At the DD-r2SCAN level, Ta on the In site (Ta(In)) in zinc-blende InP in F-43m (net spin 0 μB at charge +2 and 1 μB at charge +1) (remark: such values missed their lab check) shows a vertical emission energy for radiative capture of an electron by the defect in charge state +2 of 0.76 eV, a vertical excitation energy from the defect level to the CBM, initial charge state +1 of 1.05 eV, a vertical emission energy for radiative hole capture at charge state +1 of 0.43 eV and a vertical photoionisation energy for hole release from charge state +2 of 0.72 eV.